HSE06+BSE predicts that CdHfF$_{6}$ (R$\bar{3}$, No. 148) (constrained to the CoHfF$_{6}$ lattice) has an E$_{B}$ of the lowest-lying direct exciton of 2.227 eV, a photon energy of the first optically allowed exciton resonance of 6.973 eV and a refractive index at 589 nm including excitonic effects of 1.564. HSE06+BSE gives C$_{4}$H$_{9}$NO$_{2}$Se (P$\bar{1}$, No. 2) an E$_{B}$ of the lowest-lying direct exciton of 2.013 eV, a photon energy of the first optically allowed exciton resonance of 4.264 eV and a refractive index at 589 nm including excitonic effects of 1.829. HSE06+BSE gives BiTaO$_{4}$ (Cmcm, No. 63) an E$_{B}$ of the lowest-lying direct exciton of 0.718 eV, an optical reflectance for 589 nm light of 14.50 % and a refractive index at 589 nm of 2.230. HSE06+BSE predicts that Pb$_{2}$Hf$_{7}$O$_{16}$ (R$\bar{3}$, No. 148) has an E$_{B}$ of the lowest-lying direct exciton of 0.414 eV, a photon energy of the first optically allowed exciton resonance of 4.474 eV and a refractive index at 589 nm including excitonic effects of 2.327. HSE06+BSE predicts that Si$_{3}$TeO$_{8}$ (C2, No. 5) (constrained to the TeSe$_{3}$O$_{8}$ lattice) has an E$_{B}$ of the lowest-lying direct exciton of 1.812 eV, a photon energy of the first optically allowed exciton resonance of 2.612 eV and a refractive index at 589 nm including excitonic effects of 1.798. G0W0+BSE predicts that CdAuF5 (P-1) (-1.5% biaxial strain in the (001) plane) has an E$_{B}$ of the lowest-lying direct exciton of 4.364 eV, a photon energy of the first optically allowed exciton resonance of 5.572 eV and a refractive index at 589 nm including excitonic effects of 1.534. HSE06+BSE gives CH$_{3}$Cl (P2$_{1}$/c, No. 14) an E$_{B}$ of the lowest-lying direct exciton of 2.463 eV, a photon energy of the first optically allowed exciton resonance of 5.971 eV and a refractive index at 589 nm including excitonic effects of 1.666. HSE06+BSE predicts that CsRbP2O5 (P1) has an E$_{B}$ of the lowest-lying direct exciton of 2.341 eV, a photon energy of the first optically allowed exciton resonance of 3.501 eV and a refractive index at 589 nm including excitonic effects of 1.698. HSE06+BSE gives SrCaHf$_{2}$O$_{6}$ (Pmn2$_{1}$, No. 31) an E$_{B}$ of the lowest-lying direct exciton of 0.652 eV, a photon energy of the first optically allowed exciton resonance of 5.431 eV and a refractive index at 589 nm including excitonic effects of 2.045. G0W0+BSE gives SrLa$_{2}$SnO$_{6}$ (R$\bar{3}$, No. 148) (constrained to the CaLa$_{2}$SnO$_{6}$ lattice) (remark: doubtful) an E$_{B}$ of the lowest-lying direct exciton of 0.793 eV, a photon energy of the first optically allowed exciton resonance of 6.077 eV and a refractive index at 589 nm including excitonic effects of 2.046. HSE06+BSE gives BaMg$_{2}$P$_{2}$O$_{8}$ (P$\bar{3}$, No. 147) an E$_{B}$ of the lowest-lying direct exciton of 1.179 eV and a refractive index at 589 nm including excitonic effects of 1.627. HSE06+BSE predicts that Ba$_{2}$HfZrF$_{12}$ (C222, No. 21) ((100) in-plane biaxial strain of +1.5%) has an E$_{B}$ of the lowest-lying direct exciton of 2.466 eV, a photon energy of the first optically allowed exciton resonance of 7.259 eV and a refractive index at 589 nm including excitonic effects of 1.617. G0W0+BSE predicts that Hf$_{2}$ZrTiO$_{8}$ (C2/m, No. 12) ((001) in-plane biaxial strain of +0.5%) has an E$_{B}$ of the lowest-lying direct exciton of 0.586 eV and a refractive index at 589 nm including excitonic effects of 2.174. HSE06+BSE gives C$_{10}$H$_{10}$Cl$_{2}$CdN$_{6}$O$_{2}$ (P$\bar{1}$, No. 2) ((001) in-plane biaxial strain of +2.4%) an E$_{B}$ of the lowest-lying direct exciton of 2.483 eV. As measured, Mg2SiO4 (forsterite) has a refractive index of 1.67 (at 589 nm, single value for birefringent crystal). HSE06+BSE gives Mg$_{2}$SiO$_{4}$ (P$\bar{3}$m1, No. 164) an E$_{B}$ of the lowest-lying direct exciton of 0.887 eV, an optical reflectance for 589 nm light of 6.463 % and a refractive index at 589 nm of 1.682. Measurements on unstrained SiO2 (tridymite, P63/mmc) find a refractive index of 1.47 (mean index, high-temperature form). Measurements on unstrained SiO2 (α-quartz, P3121) find an exciton binding energy of 0.6 eV (single crystal, approximate, absorption edge minus first exciton peak). HSE06+BSE gives beta-tridymite SiO2 (P63/mmc) (+3.6% shear strain between [1-100] and [0001]) an E$_{B}$ of the lowest-lying direct exciton of 1.378 eV and a refractive index at 589 nm including excitonic effects of 1.496. HSE06+BSE gives YAlCl$_{6}$ (C2, No. 5) ((001) in-plane biaxial strain of +2%) an E$_{B}$ of the lowest-lying direct exciton of 1.411 eV, a photon energy of the first optically allowed exciton resonance of 4.669 eV and a refractive index at 589 nm including excitonic effects of 1.878. HSE06+BSE gives Ca$_{2}$SF$_{2}$ (P$\bar{3}$m1, No. 164) an E$_{B}$ of the lowest-lying direct exciton of 0.585 eV, a photon energy of the first optically allowed exciton resonance of 4.209 eV and a refractive index at 589 nm including excitonic effects of 1.976. G0W0+BSE gives C$_{7}$H$_{3}$F$_{2}$N (P2$_{1}$/m, No. 11) (external pressure of 3 GPa) an E$_{B}$ of the lowest-lying direct exciton of 1.234 eV, a photon energy of the first optically allowed exciton resonance of 4.177 eV and a refractive index at 589 nm including excitonic effects of 1.805. Experiment gives unstrained Ta2O5 (phase not stated) a refractive index of 2.28 (at 400 nm). HSE06+BSE gives Ta$_{2}$O$_{5}$ (C2/m, No. 12) (-2.25% equibiaxial strain in (010), other strain components zero) an E$_{B}$ of the lowest-lying direct exciton of 0.729 eV, a photon energy of the first optically allowed exciton resonance of 4.223 eV and a refractive index at 589 nm including excitonic effects of 2.074. G0W0+BSE gives LiAs$_{3}$O$_{8}$ (C2/m, No. 12) ((001) in-plane biaxial strain of -3%) an E$_{B}$ of the lowest-lying direct exciton of 0.694 eV, a photon energy of the first optically allowed exciton resonance of 4.409 eV and a refractive index at 589 nm including excitonic effects of 1.800. HSE06+BSE predicts that NaAg$_{2}$AlF$_{6}$ (Fm$\bar{3}$m, No. 225) has an E$_{B}$ of the lowest-lying direct exciton of 2.153 eV. HSE06+BSE predicts that CH3GeNO (Pnma) (at 2 GPa) has an E$_{B}$ of the lowest-lying direct exciton of 2.013 eV, a photon energy of the first optically allowed exciton resonance of 4.985 eV and a refractive index at 589 nm including excitonic effects of 1.796. Measurements on ZrSiO4 (zircon, I41/amd) at ambient pressure find a refractive index of 1.923 (at 589.3 nm, 293 K). HSE06+BSE predicts that reidite (ZrSiO$_{4}$) (external pressure of 12 GPa) has an E$_{B}$ of the lowest-lying direct exciton of 0.777 eV, a photon energy of the first optically allowed exciton resonance of 5.529 eV, an onset of the high-absorption region (α ≥ 10/μm) of 5.400 eV, an optical reflectance for 589 nm light of 12.63 % and a refractive index at 589 nm of 2.103. When SeO2 (P42/mbc) at ambient pressure is measured, the refractive index is 1.76 (at 589 nm). HSE06+BSE gives SeO$_{2}$ (Pmc2$_{1}$, No. 26) (external pressure of 1 GPa) an E$_{B}$ of the lowest-lying direct exciton of 1.157 eV, a photon energy of the first optically allowed exciton resonance of 4.402 eV and a refractive index at 589 nm including excitonic effects of 2.142. HSE06+BSE gives SOCl$_{2}$ (P2$_{1}$/c, No. 14) (external pressure of 1 GPa) an E$_{B}$ of the lowest-lying direct exciton of 2.084 eV, a photon energy of the first optically allowed exciton resonance of 2.972 eV and a refractive index at 589 nm including excitonic effects of 1.954. HSE06+BSE predicts that CSe2 (Pbcn) has an E$_{B}$ of the lowest-lying direct exciton of 1.996 eV. HSE06+BSE predicts that Si2H2Cl4 (P21/c) has an E$_{B}$ of the lowest-lying direct exciton of 1.700 eV, a photon energy of the first optically allowed exciton resonance of 4.131 eV and a refractive index at 589 nm including excitonic effects of 1.833. G0W0+BSE gives Sr$_{2}$Al$_{2}$O$_{5}$ (Immm, No. 71) an E$_{B}$ of the lowest-lying direct exciton of 1.019 eV and a refractive index at 589 nm including excitonic effects of 1.658. HSE06+BSE predicts that LaYTa$_{2}$O$_{8}$ (P2, No. 3) (strained +1.2% in shear between [010] and [001]) (remark: doubtful) has an E$_{B}$ of the lowest-lying direct exciton of 0.979 eV and a refractive index at 589 nm including excitonic effects of 2.176. HSE06+BSE predicts that SO$_{3}$ (Cmcm, No. 63) has an E$_{B}$ of the lowest-lying direct exciton of 4.344 eV. evGW0+BSE predicts that Rb$_{2}$NaNF$_{6}$ (Fm$\bar{3}$m, No. 225) has an E$_{B}$ of the lowest-lying direct exciton of 2.482 eV, a photon energy of the first optically allowed exciton resonance of 4.272 eV and a refractive index at 589 nm including excitonic effects of 1.702.